DFT results

Compound; System; Functional; Remark; Fe 4s component of the MO hosting the attached electron after geometry relaxation of the anion [%]; Fe 3d component of the MO hosting the attached electron after geometry relaxation of the anion [%]; Excess-electron orbital weight outside the occupied free-atom shells (relaxed anion) [%]; rms radius of the added electron's orbital at the anion equilibrium geometry [Å]
gaseous Fe(PF3); name: (trifluorophosphine)iron; ωB97M-V//ωB97X-D3(BJ); -; 71; 20; 6; 2.0
gaseous Fe(C4H6); name: (butadiene)iron; ωB97M-V//ωB97X-D3(BJ); "a ground state's spin is unsure; spin-contaminated"; 44; 34; 18; 2.1